Simulation summary

Calculations on a loss peak (mostly the Si-O stretch of O bonded to Ge and Si; the higher in wavenumber of 2 such) in the infrared difference spectrum (after less before, reacting groups only, field normal to the surface, 20 cm-1 line width) of the step Ge-O-H* + HfCl4 → Ge-O-HfCl3* + HCl (earlier: GeCl4 binds at O-H and loses Cl as HCl, then H2O replaces the grafted group's Cl with OH, releasing HCl (three times)) on alpha-cristobalite SiO₂ (101) surface carrying 4.9 × 10¹⁴ single silanols/cm² (1.6 nm² per periodic cell) with r2SCAN+rVV10 (remark: such values missed their lab check in r2SCAN+rVV10; the product may have lower forms) yield a harm. freq. of 1139 cm⁻¹.